[r2SCAN meta-GGA] polar Pca2₁ phase of HfO2 with 6.25 cat.% Sr and 12.5 cat.% Ta, no applied stress, random alloy modelled by one Hf26Ta4Sr2O64 SQS, single-domain, axis convention: 1 the longest axis, 3 parallel to P on the fluorite-referenced branch (remark: not checked against measurements): C11 = 303 GPa, C22 = 382 GPa, C33 = 390 GPa, C23 = 129 GPa, C13 = 93 GPa, C12 = 119 GPa
[DFT-LDA] orthorhombic Pca2_1 Hf0.5Zr0.5O2 with La and Ti on 12.5% and 6.25% of the cation sites and compensating V_O on 3.12% of the O sites, no applied stress, random alloy modelled by one Hf13Zr13La4Ti2O62 SQS, single-domain, axis convention: 1 the longest axis, 3 parallel to P on the fluorite-referenced branch (remark: not checked against measurements; the polar phase is strongly distorted): C11 = 283 GPa, C22 = 353 GPa, C33 = 345 GPa, C23 = 121 GPa, C13 = 90 GPa, C12 = 113 GPa
[GGA-PBEsol] orthorhombic Pca2_1 Hf0.5Zr0.5O2 with La and Gd on 6.25% and 6.25% of the cation sites and compensating V_O on 3.12% of the O sites, no applied stress, random alloy modelled by one Hf14Zr14La2Gd2O62 SQS, single-domain, axis convention: 1 the longest axis, 3 parallel to P on the fluorite-referenced branch (remark: not checked against measurements): C11 = 314 GPa, C22 = 351 GPa, C33 = 355 GPa, C23 = 130 GPa, C13 = 116 GPa, C12 = 135 GPa
[HSE06 hybrid DFT] Sr-doped wurtzite Zn0.67Mg0.33O with Sr on 16.7% of cation sites, zero stress, one Zn24Mg16Sr8O48 special quasirandom structure (SQS), single-domain (remark: not checked against measurements): C11 = 158 GPa, C12 = 93 GPa, C13 = 84 GPa, C33 = 151 GPa, C44 = 38 GPa
[HSE06 hybrid DFT] Pca2₁ Hf0.25Zr0.75O2 with 6.25% Sr on cation sites, compensated by vacancies on 3.12% of O sites, no applied stress, random alloy modelled by one Zr23Hf7Sr2O62 SQS, single-domain, axis convention: 1 the longest axis, 3 parallel to P on the fluorite-referenced branch (remark: not checked against measurements): C11 = 324 GPa, C22 = 352 GPa, C33 = 361 GPa, C23 = 115 GPa, C13 = 99 GPa, C12 = 124 GPa
[r2SCAN meta-GGA] polar orthorhombic HfO2 (Pca2₁) with C on 3.12% of anion sites, charge-compensated by vacancies on 3.12% of O sites, σ = 0, Hf32C2O60 simulation cell, monodomain, direction 1 = longest axis, direction 3 = +P defined from the fluorite structure (remark: not checked against measurements): C11 = 386 GPa, C22 = 398 GPa, C33 = 400 GPa, C23 = 132 GPa, C13 = 115 GPa, C12 = 151 GPa
[GGA-PBEsol] polar Pca2₁ phase of ZrO2 with 6.25 cat.% Mg and 6.25 cat.% W, no applied stress, random alloy modelled by one Zr28Mg2W2O64 SQS, single-domain, axis convention: 1 the longest axis, 3 parallel to P on the fluorite-referenced branch (remark: not checked against measurements): C11 = 322 GPa, C22 = 354 GPa, C33 = 349 GPa, C23 = 117 GPa, C13 = 95 GPa, C12 = 126 GPa
[DFT-LDA] polar orthorhombic (Pca21) ZrO2 with Ge on 6.25% of the cation sites and Ti on 6.25% of the cation sites, stress-free, one quasi-random Zr28Ge2Ti2O64 cell, single domain, axis 1 the long one and 3 along the polarization as counted from fluorite (remark: not checked against measurements): C11 = 315 GPa, C22 = 369 GPa, C33 = 372 GPa, C23 = 125 GPa, C13 = 99 GPa, C12 = 122 GPa